Simulation summary

r2SCAN+rVV10 gives antimony arsenide (SbAs) in R-3m a volume of 26.1 Å³ per atom. r2SCAN+rVV10 predicts that Ag4CoS3 in Pc (ISPIN = 1) has a volume of 18.2 Å³ per atom. r²SCAN gives Ca3Ni4B4N3 in I4/mmm a volume of 11.1 Å³ per atom. r2SCAN+rVV10 predicts that GaSnTaS5 in P21/c has a volume of 22.5 Å³ per atom.